Computed values

Formula; Theory; Remark; Result
Cu3Au(111) bonded to MgCO3(10−14); r²SCAN+rVV10; -; interface spacing 2.44 Å
I4/mmm TaNi2(001) on P4/nmm ThOTe(001); r²SCAN+rVV10; -; "shortest nearest-neighbour distance across the interface 2.40 Å; interface dipole potential step ΔV 0.38 eV"
Nb3Au(100) (Pm-3n)/WO3(001) (P4/nmm) stack; r²SCAN+rVV10 with HSE06 band edges; this method failed a lab check: a barrier's change between two metals on one substrate; "Schottky barrier Φ_n -0.87 eV; Schottky barrier Φ_p 2.53 eV"
film of PtGeSe(010) (Pca21) on RuAs2(101) (Pnnm); r²SCAN+rVV10; -; "interface separation energy 2.10 J/m^2; shortest nearest-neighbour distance across the interface 2.46 Å; interface dipole potential step ΔV 0.41 eV"
Sb(0001) on LaGaO3(100) (orthorhombic perovskite structure); r²SCAN+rVV10; this method failed a lab check: a work of adhesion's change between two substrates; "work of interfacial separation per unit area 0.43 J/m^2; interfacial work of adhesion (bounded above by 2γ of the metal) 0.43 J/m^2; contact angle (CA) 65 deg"
a-SiO2/largely crystalline HfO2 with a mixed AlO_x–NbO_x layer (75% Al, 25% Nb); r²SCAN with HSE06's opening; a learned potential made the glass; computed slab band gap 4.423 eV
GaN/a-Ti0.8Hf0.2O1.22N0.52 interface; r²SCAN with hybrid band edges; a learned potential made the glass; hole tunneling barrier 0.033 eV
BaGe contact on Si(111); DFT-r2SCAN; -; interfacial energy per unit area (γ_int) 0.47 J/m^2
P-4m2 InGaP2(100) [zincblende (110)] on P-4m2 Ga2AsP(100) [zincblende (110)]; r²SCAN+rVV10 with HSE06 band edges; not checked against measurements; "valence band discontinuity ΔE_v (positive if higher in the film) -0.18 eV; conduction band discontinuity ΔE_c (positive if higher in the film) -0.16 eV"
ZrIr3 contact on CdSe(0001); DFT-r2SCAN; -; interfacial energy per unit area (γ_int) 0.86 J/m^2
film of Lu2O3(110) (Ia-3) on Dy2O3(110) (Ia-3); r²SCAN+rVV10; -; "interface separation energy 3.27 J/m^2; shortest nearest-neighbour distance across the interface 2.17 Å; interface dipole potential step ΔV 0.48 eV"
film of YF3(010) (Pnma) on PbF4(001) (I4/mmm); r²SCAN+rVV10; -; "interface separation energy 0.33 J/m^2; shortest nearest-neighbour distance across the interface 2.44 Å; interface dipole potential step ΔV 0.03 eV"